Calculated properties

Within HSE06, an orthorhombic perovskite AlO3Sc(100) slab (5.2 Å film) is found to have a computed bandgap of 4.60 eV.
Within r²SCAN+SOC, a Cu4YZn2(101) slab (space group I4/mmm, no. 139) (11.6 Å film) is found to have a computed bandgap of 0.00 eV.
Within HSE06, Ir2NiSi3Ti3 (space group P-62m, no. 189) is found to have a computed bandgap of 0.00 eV.
Within HSE12, an Ag2Ba(11-20) slab (space group P6/mmm, no. 191) (12.0 Å film) is found to have a computed bandgap of 0.00 eV.
a Ba4Br5Sb(110) slab (space group C2/m, no. 12) (4.7 Å film) was studied in PBEsol, where its computed bandgap equals 0.90 eV.
P3SbY4 (space group Cmmm, no. 65) was studied in HSE06, where its computed bandgap equals 0.00 eV.
N4SiSnZn2 (space group Pmn21, no. 31) was studied in HSE06, where its computed bandgap equals 2.59 eV.
Within HISS, a Po3Ra2Sr(10-10) slab (space group P-3m1, no. 164) (17.4 Å film) is found to have a computed bandgap of 1.52 eV.